Task: estimate the r²SCAN+rVV10 result for the reaction MoF6 → MoF5* + F* at a full inhibitor layer of butylphosphonic acid (bound by BuPO3H2 + OH* → PC4H10O3* + H2O; 3.4 per nm²) on amorphous SiO2 surface with an OH density of 4.1 nm⁻² (surface cell area 1.45 nm²) (remark: not checked against measurements; an unconfirmed saddle; one patch of a glass that a learned potential made; the slab has a lower form).
Answer: ΔE‡ relative to the separated reactants 0.73 eV and E_a from the adsorbed state 1.71 eV